Computed values

Ru₂BaGe₂ (I4/mmm, tetragonal) by GGA-PBE => density 7.49 g/cm³, formation energy ΔE_cp relative to the most competing phases 20 meV per atom, atomisation energy per atom 5.01 eV/atom, total density of states (TDOS) at E_F 0.40 per eV per atom